DFT results

Calculations on polar orthorhombic (Pca21) ZrO₂ with Y on 6.25% of the cation sites and compensating vacancies on 1.56% of the O sites ((001) film at -3% biaxial strain, one quasi-random Zr30Y2O63 cell, uniform polarization reversal with oxygen crossing the cation planes, through Pbcm) with r2SCAN+rVV10 (remark: this method missed its lab check; real films switch at far lower fields) yield an intrinsic coercive field from the path's steepest slope (forward) of 15.7 MV/cm and an intrinsic coercive field from the path's steepest slope (backward) of 15.1 MV/cm.